DFT results

compound; symmetry; system; method; remark; result; measured
CdSnO3; R32; -; GGA-PBEsol; -; "cell length a 5.567 Å; c-axis length 14.39 Å; density ρ 7.199 g/cm³; mean NN distance 2.110 Å; shortest Cd nearest-neighbour distance 2.188 Å; distance from cadmium to the furthest atom in its first coordination sphere 2.459 Å"; CdSnO3 (perovskite type, Pnma): density = 7.615 g/cm³ (X-ray cell volume)
CsGeI2Br; Pmmm; (001)-plane biaxial strain: -1%; GGA-PBEsol; -; "cell length a 4.293 Å; b 5.362 Å; c-axis length 8.026 Å; density ρ 4.848 g/cm³; mean NN distance 3.058 Å; shortest Cs nearest-neighbour distance 3.935 Å"; -
Fe2PtNi; Pmmm; -; GGA-PBEsol; -; "cell length a 2.613 Å; b 3.614 Å; c-axis length 5.151 Å; density ρ 12.48 g/cm³; mean NN distance 2.481 Å"; -
Ti3Ru2Al3; Pmm2; ε_[100] = -0.8%, uniaxial; GGA-PBEsol; -; "density of states within about 0.2 eV of the Fermi energy 0.821 states/eV per atom; spin polarization near the Fermi level -0.41 %; highest spin magnetic moment among all atomic sites 0.045 Bohr magnetons"; -
InSe; -; nanosheet; GGA-PBEsol; -; lowest zone-center optical phonon frequency (negative if imaginary) 36.18 1/cm; -
rock-salt PbTe; Fm-3m; -; GGA-PBE; -; calculated bandgap energy 0.83 eV; band gap = 0.32 eV (direct)
Mg3Al2N4; C2/c; +3% [001] uniaxial strain, lateral dimensions fixed; TPSS; -; calculated bandgap energy 2.46 eV; -
NaBiTi2O6; P4mm; -; PW91; doubtful: it relaxed to a cell whose proportions differ from the given one's by over 8%; "elastic stiffness constant C13 62.94 GPa; elastic stiffness constant C33 44.13 GPa; elastic stiffness constant C44 13.70 GPa; Voigt-Reuss-Hill Poisson ratio ν_VRH 0.327"; -
full-Heusler MnRh2Ti; -; -; vdW-DF-C09; -; net magnetization 1.19 μB per atom; -
In5GaAs6; Cm; (001)-plane biaxial strain: +1.2%; HSE; doubtful: the step to a band edge, which was taken from another method's bands, may not hold here; calculated bandgap energy 0.18 eV; -
Hf2ZrNbSe8; P-3m1; -; GGA-PBE; -; density of states within about 0.4 eV of the Fermi energy 0.261 states/eV per atom; -
Hf4CN2; I-4m2; (100)-plane biaxial strain: -0.8%; GGA-PBEsol; -; atomic volume 13.1 Å³/atom; -
Ta3NbC4; Cmmm; -; GGA-PBE; -; atomic volume 11.2 Å³/atom; -
GeSiO4; Cmmm; ε_[010] = +3%, uniaxial; GGA-PBEsol; -; atomic volume 8.8 Å³/atom; -
AuSn4; Ccce; ε_[001] = +2.4%, uniaxial; GGA-PBE; -; density of states within about 0.2 eV of the Fermi energy 0.439 states/eV per atom; -
Si2CGe; R3m; (0001)-plane biaxial strain: +1.5%; GGA-PBE; -; atomic volume 16.6 Å³/atom; -